First-principles data

crystal, space group, functional, result
monoclinic Bi2InAg2, "P2_1/m, monoclinic", r2SCAN+rVV10, DOS at the Fermi level 0.33 per eV per atom
orthorhombic TcRb5O4F2, "Amm2, orthorhombic", r2SCAN, E_f -2.1 eV per atom